HfZrSiGeO8 (I-4m2); mBJ; hole conductivity effective mass (directional harmonic mean) 3.342 mₑ
Li2CuTaTe4 (P-42m); DFT-PBEsol (remark: doubtful); hole conductivity effective mass (directional harmonic mean) 0.760 mₑ
Cs2PoAt6 (Fm-3m); r²SCAN+D3(BJ) (remark: doubtful); hole conductivity effective mass (directional harmonic mean) 0.761 mₑ
Li4Hf3TiRh4Pb4 (P-43m); DFT-PBEsol (remark: doubtful); hole conductivity effective mass (directional harmonic mean) 0.656 mₑ